additional O atom in a-W4N, one simulation cell, energetically preferred site, four W atoms at 2.07, 2.11, 2.11 and 2.23 Å, ZPE neglected by DFT-r2SCAN (remark: not checked against measurements; a most stable site has a host atom moved to another place, and a lower one may have been missed; a learned potential made the glass) => absorption energy per atom at the most stable site relative to triplet-state O2 gas -3.02 eV
an extra Cl atom in amorphous Ta50Si20N30, mean over cells, without zero-point energy by RPBE on rescaled r2SCAN geometries (remark: not checked against measurements; a site's energy may be too low, if the glass itself settled; a most stable site has a host atom moved to another place, and a lower one may have been missed; the glass itself settled at a site, which makes this unsure; a learned potential made the glass) => dissolution energy per atom from gaseous Cl2 at the most stable site 0.46 eV
additional B atom in a-Ti42Si8N50, in one cell, at the most stable site, with nearby atoms Si 1.91, Si 1.98, Ti 2.16, Ti 2.28, Ti 2.34, Ti 2.35 Å away, without zero-point energy by DFT-r2SCAN (remark: not checked against measurements; a learned potential made the glass) => solution energy at the most stable site per atom, relative to α-rhombohedral B -1.20 eV
additional F atom in a-Al60Ti40, averaged over supercells, no ZPE correction by DFT-r2SCAN (remark: not checked against measurements; a learned potential made the glass) => dissolution energy per atom from gaseous F2 at the most stable site -3.76 eV
an extra H atom in amorphous W64B20N16, in one cell, at the most stable site, with nearby atoms W 1.85, W 1.88, B 2.26 Å away, without zero-point energy by DFT-r2SCAN (remark: not checked against measurements; a learned potential made the glass) => dissolution energy per atom from gaseous H2 at the most stable site -0.02 eV
an extra Cl atom in amorphous W2N, in one cell, at the most stable site, with nearby atoms W 2.33, W 2.43, W 2.54, W 2.54, W 2.55 Å away, without zero-point energy by PBEsol on rescaled r2SCAN geometries (remark: not checked against measurements; the glass itself settled at a site, which makes this unsure; a cell of the glass isn't fully settled; a most stable site has a host atom moved to another place, and a lower one may have been missed; a learned potential made the glass) => dissolution energy per atom from gaseous Cl2 at the most stable site -0.04 eV
additional F atom in a-Ti47N33O20, averaged over supercells, no ZPE correction by DFT-r2SCAN (remark: not checked against measurements; a site's energy may be too low, if the glass itself settled; a most stable site has a host atom moved to another place, and a lower one may have been missed; the glass itself settled at a site, which makes this unsure; a cell of the glass isn't fully settled; a learned potential made the glass) => dissolution energy per atom from gaseous F2 at the most stable site -5.02 eV
additional He atom in a-Ta36Si14N50, in one cell, at the most stable site, with nearby atoms N 2.48, N 2.52, N 2.54, N 2.55, N 2.57, N 2.59, Si 2.66, Ta 2.68, Ta 2.77, N 2.80, Ta 2.93, Ta 3.16, Ta 3.18, Ta 3.22 Å away, without zero-point energy by PBEsol on rescaled r2SCAN geometries (remark: not checked against measurements; a cell of the glass isn't fully settled; a learned potential made the glass) => lowest solution energy per atom vs. He gas 0.53 eV
additional Br atom in a-Ti35Si22N43, in one cell, at the most stable site, with nearby atoms Ti 2.57, Ti 2.61, Ti 2.70, Ti 2.73, N 2.76, Ti 2.87, N 2.92 Å away, without zero-point energy by PBEsol on rescaled r2SCAN geometries (remark: not checked against measurements; the glass itself settled at a site, which makes this unsure; a most stable site has a host atom moved to another place, and a lower one may have been missed; a learned potential made the glass) => dissolution energy per atom from gaseous Br2 at the most stable site -0.64 eV
additional N atom in a-Ir45Ta55, single cell, most stable site, Ta neighbors at 2.08, 2.12, 2.18, 2.23, 2.31, 2.48 Å, ZPE not included by DFT-r2SCAN (remark: not checked against measurements; a learned potential made the glass) => dissolution energy per atom from gaseous N2 at the most stable site -2.72 eV
an extra F atom in amorphous W4N, in one cell, at the most stable site, with nearby atoms W 2.08, W 2.10, W 2.24 Å away, without zero-point energy by PBEsol on rescaled r2SCAN geometries (remark: not checked against measurements; the glass itself settled at a site, which makes this unsure; a most stable site has a host atom moved to another place, and a lower one may have been missed; a learned potential made the glass) => dissolution energy per atom from gaseous F2 at the most stable site -1.82 eV
additional S atom in a-TiN, averaged over supercells, no ZPE correction by DFT-r2SCAN (remark: not checked against measurements; a site's energy may be too low, if the glass itself settled; a most stable site has a host atom moved to another place, and a lower one may have been missed; a learned potential made the glass) => absorption energy per atom at the most stable site relative to triplet-state S2 gas -3.13 eV